{"compound": "3-atom Pd cluster on clean beta-phase Si₃N₄(0001)", "system": "lowest in energy among the flat-lying isomers", "method": "r²SCAN+rVV10", "remark": "the surface is metastable, as it has a lower form", "minimum Pd–Pd distance within the cluster [Å]": 2.62, "shortest distance to a surface N atom [Å]": 2.02, "cluster charge by Bader (QTAIM) partitioning [e]": -0.39, "Σm_Hirshfeld over the cluster atoms (spin only) [μB]": 0.0, "cluster adhesion energy referenced to the unrelaxed gas-phase cluster in its supported shape (positive means bound) [eV]": 10.24}
{"compound": "solid C3H6AsN (SMILES C[As](C)C#N)", "system": "P1̄ molecular crystal with 2 formula units in the primitive unit cell", "method": "rev-vdW-DF2", "average As–C bond length [Å]": 1.983, "minimum intermolecular As–N distance [Å]": 3.06, "minimum intermolecular N–H distance [Å]": 2.65, "closest intermolecular As···As contact [Å]": 3.61}
{"compound": "SiO₂ on a 4H-SiC(112̄0) substrate", "system": "added N atom (bonded to 4 Si at 1.76 to 1.96 Å; 2.3 Å into the 4H-SiC from the interface) at N on C's site with added H (charge +2; 0.5 Å into the 4H-SiC from the interface) in a stack", "method": "r²SCAN ΔSCF on HSE06 geometries", "remark": "atoms' shifts narrowly missed their lab check; one small model of the interface", "binding-energy separation between the N 1s core level and the 4H-SiC VBM (calibrated with one measured line) [eV]": 399.00}
{"compound": "surface-hydroxylated m-HfO₂(1̄11) (2.3 OH_t and 2.3 OH_br per nm²)", "system": "surface O atom (bonded to 2 Hf, and to Ti of the adsorbate; 0.7 Å below the adsorbate-free surface's top heavy atom) beside the adsorbed product of the step O-H* + O-Ti(OiPr)3* → (O)2Ti(OiPr)2* + iPrOH (earlier: Ti(OiPr)4 binds at O-H and loses OiPr as iPrOH), adsorbed at a surface density of 0.76 × 10¹⁴ per cm²", "method": "r²SCAN+rVV10", "remark": "the product may have lower forms", "shortest O–Hf bond length [Å]": 2.10, "longest O–Hf bond [Å]": 2.13, "d(O–Ti_ads) [Å]": 1.94}
{"compound": "a-SiO₂ with 2.1 OSiMe3/nm² and 2.1 OH/nm²", "system": "C atom (in C11H20O2; bonded to O and 2 C, and to C of the surface) of reacted 2,2,6,6-tetramethyl-3,5-heptanedione (enol) (turned into C12H23O2 (with CH3 from the slab, on Si)), adsorbed at a surface density of 0.69 × 10¹⁴ per cm²", "method": "r²SCAN+rVV10", "remark": "one small patch, and a learned potential made the glass; the surface is metastable, as it has a lower form; other products may be lower", "C-O bond distance [Å]": 1.45, "shortest C–C bond length [Å]": 1.51, "d_max(C–C) [Å]": 1.57, "C–C bond length to the surface [Å]": 1.53, "height above the topmost non-hydrogen atom of the adsorbate-free surface [Å]": 0.7}
{"compound": "antipolar orthorhombic Pbca ZrO₂ with a titanium cation fraction of 12.5%", "system": "lattice-matched to the polar phase's (001) plane under +2% biaxial strain, own minimum-energy orientation, cation disorder from a single Zr₂₈Ti₄O₆₄ SQS", "method": "r²SCAN+rVV10", "V per cation [Å3]": 33.66, "mean biaxial stress (tension positive) [GPa]": 7.9}
{"compound": "niobium disilicide", "space_group": "No. 180", "system": "Cᵢ migration, rate-limiting transition state for 3D diffusion, C with 2 Si and 1 Nb neighbors", "method": "r2SCAN meta-GGA", "remark": "rough, from a coarse k-mesh", "relaxation volume [Å3]": 8.1}
{"compound": "unsupported 8-cation-layer ZrO₂ (1̄01) slab cleaved from the monoclinic P21/c phase", "system": "35 Å² surface cell, 5 H₂O added to each of the top and bottom faces", "method": "r²SCAN+rVV10", "remark": "not checked against measurements", "bulk-referenced out-of-plane strain between cation planes 1 and 2 (labeled from the surface, two-face average) [%]": -4.7, "bulk-referenced out-of-plane strain between cation planes 2 and 3 (labeled from the surface, two-face average) [%]": 2.6, "bulk-referenced out-of-plane strain between cation planes 3 and 4 (labeled from the surface, two-face average) [%]": 0.4, "bulk-referenced out-of-plane strain between cation planes 4 and 5 (labeled from the surface, two-face average) [%]": -0.1}